At the r2SCAN level, Tl₂BaIrO₆ [Pmn2₁] shows a site moments (Ir) of 0.56 μB.

At the r2SCAN level, CuMn₄S₈ [F-43m] shows a site moments (Cu) of -0.11 μB and a site moments (Mn) of 3.27 μB.

According to r2SCAN, NaBa₂OsO₆ [Fm-3m] has a site moments (Os) of 0.44 μB and a site moments (O) of 0.03 μB.

At the r2SCAN level, K₃CaPu₂O₆ [C2/m] shows a site moments (Pu) of 4.01 μB.

At the r2SCAN level, Ba₂CaBi₂CuF₁₄ [C2/c] shows a site moments (Cu) of 0.77 μB.

At the r2SCAN level, RhPd₈ [I4/mmm] shows a site moments (Rh) of 1.42 μB.

According to r2SCAN, La3CmO7 [Cmcm] has a site moments (Cm) of 5.05 μB.

According to r2SCAN, Cs3Pu(PO4)2 [C2/m] has a site moments (Pu) of 4.43 μB.

At the r2SCAN+rVV10 level, NaCdPuCl₆ [P-31c] shows a site moments (Pu) of 4.71 μB.

According to r2SCAN+rVV10, C₈H₂₀N₁₄Ni [P-1] has a site moments (Ni) of 1.61 μB.

According to r2SCAN, Pu₂SeF₄ [R-3m] has a site moments (Pu) of 4.46 μB and a site moments (Se) of -0.05 μB.

At the r2SCAN+U+rVV10 level, K₃VCl₇ [Cm] shows a site moments (V) of 0.99 μB.

At the r2SCAN level, Y2Fe15Co2 [R-3m] shows a site moments (Y) of -0.37 μB and a site moments (Co) of 2.05 μB.

According to r2SCAN, TiCrB₄ [Immm] has a site moments (Ti) of -0.09 μB and a site moments (Cr) of 1.97 μB.

At the r2SCAN+rVV10 level, CaFeP [P4/nmm] shows a site moments (Fe) of 2.87 μB and a site moments (P) of 0.06 μB.

According to r2SCAN+rVV10, Ce₂ScI₆ [C2/m] has a site moments (Ce) of 1.51 μB and a site moments (Sc) of 0.61 μB.

According to r2SCAN+rVV10, Rb₂AcNpSe₄ [P2/m] has a site moments (Np) of 3.76 μB.

At the r2SCAN level, Cs₂CuF₈ [C2/m] shows a site moments (Cu) of 0.52 μB.

At the r2SCAN level, Cu2F3 [C2/c] shows a site moments (Cu) of 0.42 μB.

According to r2SCAN, CaAlOsO₆ [P-31c] has a site moments (Os) of 0.46 μB and a site moments (O) of 0.03 μB.

According to r2SCAN, Co8Au [I4/mmm] has a site moments (Au) of 0.08 μB.

At the r2SCAN level, Sr₂Mg₂Ni₁₅ [R-3m] shows a site moments (Sr) of -0.05 μB and a site moments (Mg) of -0.03 μB.

At the r2SCAN+U level, Rb₃Na₂UF₉ [P-3m1] shows a site moments (U) of 1.66 μB.

According to r2SCAN, Hf₂Fe₃Ge [R-3m] has a site moments (Hf) of -0.50 μB, a site moments (Fe) of 2.17 μB and a site moments (Ge) of -0.04 μB.

At the r2SCAN level, YbPdF₆ [R-3] shows a site moments (Yb) of 0.89 μB and a site moments (Pd) of -0.60 μB.

According to r2SCAN, Li₂LaPuO₂Se₂ [P4mm] has a site moments (Pu) of 4.37 μB.

According to r2SCAN, KYb3F10 [Fm-3m] has a site moments (Yb) of 0.97 μB.

At the r2SCAN+rVV10 level, C26H30N2NiO4P2S4 [P-1] shows a site moments (N) of 0.03 μB and a site moments (Ni) of 1.49 μB.

At the r2SCAN+U+rVV10 level, Cu2PuBr8 [C2/m] shows a site moments (Cu) of -0.04 μB and a site moments (Pu) of 4.09 μB.

According to r2SCAN, Cu2P3O9 [Cmcm] has a site moments (Cu) of 0.41 μB.

According to r2SCAN, V₁₂MnAl₃ [Pmmm] has a site moments (Mn) of -2.46 μB.

According to r2SCAN, Hf₂CrCo₃ [R-3m] has a site moments (Hf) of -0.29 μB, a site moments (Cr) of 2.22 μB and a site moments (Co) of 1.41 μB.